Calculated properties

| Compound | Symmetry | Functional | Result |
|---|---|---|---|
| AuSbYb | P6_3mc, hexagonal | r2SCAN meta-GGA | number of 5d electrons per ytterbium atom in filled states 1.9; number of 4f electrons per ytterbium atom in filled states 13.8; occupied Yb 4f band centre relative to EF -0.52 eV; number of 5d electrons per gold atom in filled states 9.6; occupied Au 5d band centre relative to EF -5.72 eV; number of 5s electrons per antimony atom in filled states 1.4 |
| CaInRh2 | P4/mmm, tetragonal | r2SCAN meta-GGA | number of 4d electrons per rhodium atom in filled states 8.7; occupied Rh 4d band centre relative to EF -1.78 eV; number of 5s electrons per indium atom in filled states 1.1; occupied In 5s band centre relative to EF -6.07 eV; number of 5p electrons per indium atom in filled states 2.2; occupied In 5p band centre relative to EF -2.76 eV |
| AgCuLa2O2Se2 | P-4m2, tetragonal | r2SCAN meta-GGA | number of 4d electrons per silver atom in filled states 9.8; VBM-referenced center of mass of the occupied Ag 4d partial DOS -4.17 eV; number of 5d electrons per lanthanum atom in filled states 1.3; VBM-referenced center of mass of the occupied La 5d partial DOS -3.70 eV; number of 4f electrons per lanthanum atom in filled states 0.2; VBM-referenced center of mass of the occupied La 4f partial DOS -2.78 eV |
| Co2SnGe | P21/c | r2SCAN meta-GGA | number of 4s electrons per germanium atom in filled states 1.5; occupied Ge 4s band centre relative to EF -8.96 eV; number of 4p electrons per germanium atom in filled states 2.9; occupied Ge 4p band centre relative to EF -3.63 eV |
| FeGa2La8 | C2/m, monoclinic | r2SCAN meta-GGA | number of 5d electrons per lanthanum atom in filled states 2.3; occupied La 5d band centre relative to EF -1.26 eV; number of 4f electrons per lanthanum atom in filled states 0.1; occupied La 4f band centre relative to EF -0.86 eV; number of 3d electrons per iron atom in filled states 6.7; occupied Fe 3d band centre relative to EF -2.10 eV |
| CuGe2IrY | I-4m2, tetragonal | r2SCAN meta-GGA | number of 4d electrons per yttrium atom in filled states 2.1; occupied Y 4d band centre relative to EF -2.76 eV; number of 5d electrons per iridium atom in filled states 8.2; occupied Ir 5d band centre relative to EF -3.08 eV; number of 3d electrons per copper atom in filled states 9.7; occupied Cu 3d band centre relative to EF -3.57 eV |
| HI2Tb | R3m, rhombohedral | r2SCAN+rVV10 | number of 5d electrons per terbium atom in filled states 2.0; number of 1s electrons per hydrogen atom in filled states 1.2; VBM-referenced center of mass of the occupied H 1s partial DOS -2.61 eV; number of 5p electrons per iodine atom in filled states 5.2; VBM-referenced center of mass of the occupied I 5p partial DOS -1.93 eV |
| CrMg30MnO32 | P4/mmm, tetragonal | r2SCAN+U | number of 3d electrons per manganese atom in filled states 5.2; VBM-referenced center of mass of the occupied Mn 3d partial DOS -4.54 eV; number of 3d electrons per chromium atom in filled states 4.5; VBM-referenced center of mass of the occupied Cr 3d partial DOS -2.75 eV; number of 2p electrons per oxygen atom in filled states 5.5; VBM-referenced center of mass of the occupied O 2p partial DOS -5.72 eV |
| CrTiTe4 | C2/m | r2SCAN+rVV10 | number of 5p electrons per tellurium atom in filled states 4.3; occupied Te 5p band centre relative to EF -2.57 eV |
| RhTi3Te6 | R-3 | r2SCAN meta-GGA | number of 4d electrons per rhodium atom in filled states 8.4; occupied Rh 4d band centre relative to EF -2.71 eV; number of 3d electrons per titanium atom in filled states 2.9; occupied Ti 3d band centre relative to EF -2.25 eV; number of 5s electrons per tellurium atom in filled states 1.8; occupied Te 5s band centre relative to EF -11.76 eV |
| HfNiPdRh | Pmmm, orthorhombic | r2SCAN meta-GGA | number of 5d electrons per hafnium atom in filled states 2.9; occupied Hf 5d band centre relative to EF -3.09 eV; number of 3d electrons per nickel atom in filled states 8.8; occupied Ni 3d band centre relative to EF -1.68 eV; number of 4d electrons per rhodium atom in filled states 8.4; occupied Rh 4d band centre relative to EF -2.62 eV |
| FeO5PaTl | P-1, triclinic | r2SCAN+U | number of 6s electrons per thallium atom in filled states 1.4; VBM-referenced center of mass of the occupied Tl 6s partial DOS -3.69 eV; number of 6p electrons per thallium atom in filled states 0.6; VBM-referenced center of mass of the occupied Tl 6p partial DOS -3.26 eV; number of 3d electrons per iron atom in filled states 5.7; VBM-referenced center of mass of the occupied Fe 3d partial DOS -5.66 eV |